- titanium disilicide (Fddd), suspended (010)-oriented film, 0.62 nm in thickness,, a < b < c, 9 atomic layers thick, both surfaces Si-terminated and cut 0.72 Å above the next Ti layer, ordered N adlayer of 4.9 atoms/nm² on the top surface, transport along [10-1] at 300 K: PBEsol on rescaled r2SCAN geometries (remark: not checked against measurements; partly reconstructed from the ideal cut) ballistic electrical conductance per unit transverse length 2.83 G₀/nm, area-normalized ballistic conductance 0.356 ×10¹⁵ S/m², Sharvin conductance per unit area relative to the bulk value 0.608, ratio of electrical conductivity to that of the bulk for a common constant relaxation time 0.224, G_bal/G_bal,clean along the same crystal direction 0.778
- indium phosphide (F-43m), ordered alloy formed by replacing 1 out of every 8 In atoms with Be, charge-neutral In7BeP8 cell with F-43m symmetry, sheared on the (111) plane in the [11-2] direction, remaining stresses relaxed to zero: RPBE shear stress (true) at 21% applied shear strain 3.47 GPa, shear stress (true) at 24.5% applied shear strain 3.80 GPa, shear stress (true) at 28% applied shear strain 4.07 GPa, shear stress (true) at 31.5% applied shear strain 4.27 GPa, shear stress (true) at 35% applied shear strain 4.45 GPa, shear stress (true) at 38.5% applied shear strain 4.55 GPa
- reaction SiCl* + H* → HCl* + Si* on Si-terminated tetragonal WSi2(112) precovered with 14.5 O per nm², periodic surface cell of 1.24 square nanometres: rev-vdW-DF2 (remark: this method missed its lab check on clean surfaces' barriers; the layer has a lower arrangement that the search missed; the barrier may be too high, as the path starts above the reactants' lowest state; the surface itself rearranges; the layer rearranges into a higher form than its reference, and a lower one may exist; may include a further rebuilding of the surface; the clean surface was searched harder than the layer) coverage-induced shift of the transition-state energy from its clean-surface value, both relative to the gas phase 1.72 eV
- a-InGaO (In:Ga = 2:1), O atom (bonded to 3 In and 1 Ga; 3.58 Å from the defect) at interstitial H (charge -1; as a hydroxyl; nearest metals Ga at 2.5 Å, In at 2.6 Å, In at 2.7 Å, Ga at 2.8 Å and In at 3.5 Å): HSE06 on r2SCAN geometries (remark: such values missed their lab check; a learned potential made the glass; it may ionize in a larger cell; metals trap two of the electrons, and in HSE06 such forms are almost never as stable as charge +1) oxygen-17 quadrupolar coupling C_Q 3.76 MHz